1. Hf3PbO8 (Immm), -2% biaxial strain in the (001) plane: PBEsol energy difference ΔE with respect to the unstrained lattice 17.14 meV atom⁻¹, average in-plane stress (tensile positive) -11.13 GPa
2. Lu4Ba3O9 (R3), [1-100] axis strained uniaxially by +0.75%: PET-OMat-S (machine-learned potential) energy difference ΔE with respect to the unstrained lattice 0.494 meV atom⁻¹, uniaxial tensile stress (negative in compression) 1.273 GPa
3. ordered GeS0.5Te0.5 (Cm), +1% biaxial strain parallel to (001), zero out-of-plane strain: PET-MAD-S 1.6 (machine-learned potential) (remark: doubtful: it relaxed to a cell whose proportions differ from the given one's by over 8%) energy difference ΔE with respect to the unstrained lattice 1.134 meV atom⁻¹, average in-plane stress (tensile positive) 0.688 GPa
4. YScInN3 (I4mm), +1.6% biaxial strain in the (001) plane, other dimensions held: LDA energy difference ΔE with respect to the unstrained lattice 8.289 meV atom⁻¹, average in-plane stress (tensile positive) 6.297 GPa
5. ordered Cd0.5Zn0.5Te (Pmm2), +1% (001) biaxial strain: r2SCAN energy difference ΔE with respect to the unstrained lattice 1.005 meV atom⁻¹, average in-plane stress (tensile positive) 0.500 GPa
6. GaAlB2N4 (Cm), -1.6% biaxial strain in the (100) plane: r2SCAN energy difference ΔE with respect to the unstrained lattice 8.751 meV atom⁻¹, average in-plane stress (tensile positive) -10.40 GPa
7. PtSi4C4Sn (P3m1), +1% (11-20) biaxial strain: PET-OMat-S (machine-learned potential) energy difference ΔE with respect to the unstrained lattice 2.879 meV atom⁻¹, average in-plane stress (tensile positive) 3.552 GPa
8. Pt (Fm-3m), +1% uniaxial strain along [001]: PET-OMat-S (machine-learned potential) energy difference ΔE with respect to the unstrained lattice 0.441 meV atom⁻¹, uniaxial tensile stress (negative in compression) 0.902 GPa
9. Ga2ZnO4 spinel, [111] axis strained uniaxially by -1.5%: GFN1-xTB (tight binding) energy difference ΔE with respect to the unstrained lattice 1.067 meV atom⁻¹, uniaxial tensile stress (negative in compression) -1.954 GPa
10. SnPbSSe (P2/m), -1.6% (010) biaxial strain: r2SCAN energy difference ΔE with respect to the unstrained lattice 4.419 meV atom⁻¹, average in-plane stress (tensile positive) -1.614 GPa
11. NiTiGe (Pnma), [010] axis strained uniaxially by +2%: vdW-DF2 energy difference ΔE with respect to the unstrained lattice 2.424 meV atom⁻¹, uniaxial tensile stress (negative in compression) 2.624 GPa
12. Mg5ZnO6 (P4/mmm), +2% biaxial strain in the (001) plane: rigid-ion Morse (force field) energy difference ΔE with respect to the unstrained lattice 7.042 meV atom⁻¹, average in-plane stress (tensile positive) 5.663 GPa
13. B5N4P (I-4), +2.4% uniaxial deformation along [001], cell otherwise fixed: GFN1-xTB (tight binding) energy difference ΔE with respect to the unstrained lattice 7.151 meV atom⁻¹, uniaxial tensile stress (negative in compression) 13.45 GPa
14. NiCdC2O6 (R-3), +1% (0001) biaxial strain: SevenNet-0 (machine-learned potential) energy difference ΔE with respect to the unstrained lattice 1.276 meV atom⁻¹, average in-plane stress (tensile positive) 1.945 GPa
15. tetragonal SiS2 (I-42d), +1.5% uniaxial strain along [110]: AM05 energy difference ΔE with respect to the unstrained lattice 0.395 meV atom⁻¹, uniaxial tensile stress (negative in compression) 0.380 GPa
16. Ba3MoO6 (C2/m), +2% biaxial strain in the (010) plane: r2SCAN+D3(BJ) energy difference ΔE with respect to the unstrained lattice 6.618 meV atom⁻¹, average in-plane stress (tensile positive) 3.062 GPa
17. CsKRb2Li4Te4 (I4mm), +0.75% biaxial strain in the (001) plane: PBEsol energy difference ΔE with respect to the unstrained lattice 0.368 meV atom⁻¹, average in-plane stress (tensile positive) 0.248 GPa
18. Ga2Al2As3Sb (C2), -3% biaxial strain in the (001) plane: GFN1-xTB (tight binding) energy difference ΔE with respect to the unstrained lattice 12.15 meV atom⁻¹, average in-plane stress (tensile positive) -2.793 GPa
19. tetradymite-type Sb2SeTe2, [1-100]–[0001] shear strain: +4.5%: LDA energy difference ΔE with respect to the unstrained lattice 4.522 meV atom⁻¹, shearing stress 0.955 GPa
20. Ti2ZnN (P63/mmc), -1% biaxial strain in the (0001) plane: PET-MAD-S 1.6 (machine-learned potential) energy difference ΔE with respect to the unstrained lattice 2.128 meV atom⁻¹, average in-plane stress (tensile positive) -2.608 GPa
21. SiC (Imm2), +1.5% (010) biaxial strain: r2SCAN energy difference ΔE with respect to the unstrained lattice 7.330 meV atom⁻¹, average in-plane stress (tensile positive) 7.088 GPa
22. Al2B3N5 (R3m), -2.25% biaxial strain parallel to (0001), zero out-of-plane strain: r2SCAN+D3(BJ) energy difference ΔE with respect to the unstrained lattice 17.98 meV atom⁻¹, average in-plane stress (tensile positive) -17.68 GPa
23. ThSi2-type YSi2 (I41/amd), [100] axis strained uniaxially by -1.5%: PET-OMat-S (machine-learned potential) energy difference ΔE with respect to the unstrained lattice 0.509 meV atom⁻¹, uniaxial tensile stress (negative in compression) -0.659 GPa
24. Sr2Au (Pnnm), +2.4% biaxial strain in the (010) plane, other dimensions held: PET-MAD-S 1.6 (machine-learned potential) energy difference ΔE with respect to the unstrained lattice 6.581 meV atom⁻¹, average in-plane stress (tensile positive) 1.006 GPa
25. Mg3BN3 (P4/mmm), -1.6% (001) biaxial strain: MACE-MPA-0 (machine-learned potential) energy difference ΔE with respect to the unstrained lattice 3.576 meV atom⁻¹, average in-plane stress (tensile positive) -3.392 GPa
26. NbAg3S2TeSe (Cm), -1% (001) biaxial strain: r2SCAN energy difference ΔE with respect to the unstrained lattice 1.072 meV atom⁻¹, average in-plane stress (tensile positive) -0.601 GPa
27. Cd3Mg3Se5Te (P3m1), -2.4% uniaxial deformation along [0001], cell otherwise fixed: r2SCAN energy difference ΔE with respect to the unstrained lattice 3.932 meV atom⁻¹, uniaxial tensile stress (negative in compression) -1.844 GPa
28. Rb2In2PbSn (P4mm), +3.6% shear strain between [001] and [110]: r2SCAN energy difference ΔE with respect to the unstrained lattice 1.002 meV atom⁻¹, shearing stress 0.251 GPa
29. trigonal BaSi2 (P-3m1), -2.4% uniaxial strain along [11-20], other dimensions held: MACE-MPA-0 (machine-learned potential) energy difference ΔE with respect to the unstrained lattice 4.011 meV atom⁻¹, uniaxial tensile stress (negative in compression) -2.205 GPa
30. Ag2HgGeTe4 (I-4), -1.5% biaxial strain in the (001) plane: r2SCAN+D3(BJ)+SOC energy difference ΔE with respect to the unstrained lattice 1.713 meV atom⁻¹, average in-plane stress (tensile positive) -0.589 GPa
31. InAgMg2Se4 (I-42m), -0.75% (100) biaxial strain: PBEsol energy difference ΔE with respect to the unstrained lattice 0.372 meV atom⁻¹, average in-plane stress (tensile positive) -0.299 GPa
32. Ca4N2ClI (P-6m2), [11-20] axis strained uniaxially by -2%: PET-OMat-S (machine-learned potential) energy difference ΔE with respect to the unstrained lattice 2.934 meV atom⁻¹, uniaxial tensile stress (negative in compression) -2.256 GPa